Computed values

According to DFT-r2SCAN, a K_Si center in Si (silicon) (neutral charge state, spin S = 1/2, off-site relaxation of potassium) (remark: rough, as an atom is too loosely held to be harmonic) has a k_stretch(K–Si) for the 2 nearest Si neighbouring K or its starting site of 3.1 eV/Å² and a K–Si stretching force constant for the 3rd to 4th nearest Si among the neighbors of K and of its initial site of 2.4 eV/Å².